First-principles data

DFT-r2SCAN gives Pb5S4Se in C2/m an a-axis length of 14.10 Å, a length of lattice vector b of 4.253 Å, a lattice parameter c of 10.42 Å, a ρ$_{calc}$ of 7.587 g/cc, an avg. NN distance r$_{NN}$ of 2.987 Å and a lattice angle β of the conventional cell of 119.5 deg.

DFT-r2SCAN gives Cu1 Ga1 O8 W2 in P2 (-2.4% uniaxial deformation along [001]) a longest Cu bond length in the first coordination shell of 2.253 Å and an average strain perpendicular to the loading direction of 0.870 %.